First-principles data

Compound, Space group, Functional, Mean Ti–neighbor distance (10 nearest neighbors) [Å]
orthorhombic Ti3MnAu8, "Immm, #71", r2SCAN, 2.817